Calculations on Y6WO12 [R-3] (at 8 GPa) with mBJ yield a calculated band gap of 3.93 eV.